Compound, Symmetry, Case, Functional, Remark, Result
Si3Ge (P-4m2) with P on 6.25% of the Ge sites (7.5×10²⁰ cm⁻³), -, "ordered alloy, periodic array of neutral dopants, at the undoped r2SCAN lattice, no spin-orbit coupling", HSE06 on r2SCAN geometries, not checked against measurements, energy of the conduction valley at 0.33 of the way from Γ to Z relative to the band edge (undoped host) 0.179 eV; change on doping in the energy of the conduction valley at 0.33 of the way from Γ to Z relative to the band edge 0.019 eV
non-crystalline In–Ga–Zn oxide with [In]:[Ga]:[Zn] = 5:1:3, -, "Zn atom (bonded to 4 O; 3.91 Å from the defect) at an O vacancy (charge 0; the missing O was bonded to 4 In; nearest metals In at 1.7 Å, In at 1.9 Å, In at 2.1 Å, In at 2.6 Å and Zn at 3.2 Å)", r²SCAN, such values missed their lab check; a learned potential made the glass; it may ionize in a larger cell, quadrupole coupling C_Q of ⁶⁷Zn 16.9 MHz; field-gradient asymmetry η 0.45
AlN, P63mc, "ordered alloy with Ge on 1 of 8 Al sites, wurtzite structure, neutral Al7GeN8 cell of symmetry P3m1, in shear on (10-10) along [-12-10], other stresses relaxed", GGA-PBEsol, not checked against measurements; earlier instabilities weren't tested, ideal shear strength (first peak of the true stress) 14.9 GPa; engineering shear strain at the peak stress 24.5 %; change in the ideal shear strength from the pure host's -11.4 %
hexagonal TaSi₂, P6₂22, substitutional F (F_Ta) in the off-centre configuration, r²SCAN, not checked against measurements, "formation energy relative to that of F's most stable site (extreme Ta-rich limit, where a native defect costs no energy) 3.69 eV; formation energy relative to that of F's most stable site (extreme Si-rich limit, where a native defect costs no energy) 0.00 eV; formation energy relative to that of F's most stable site (chemical potentials midway between their two extremes) 0.57 eV"